DFT results

[rev-vdW-DF2] CH2 adsorbed on (110)-oriented Mo precovered with ethylbenzene at 1.7 × 10¹⁴ molecules/cm², 1.75 nm² cell, PhEt: ethylbenzene (remark: the search may have missed a lower arrangement of the layer): shortest C-Mo distance (adsorbate C, surface Mo) = 2.19 Å, shortest H-Mo distance (adsorbate H, surface Mo) = 2.00 Å, longest C-H bond length in the adsorbate = 1.17 Å